First-principles data

* CdCuNaS2 [P3m1, #156], Ag-on-Cd substitution, 1 in 9: GGA-PBEsol (remark: doubtful) energy of substitution 0.66 eV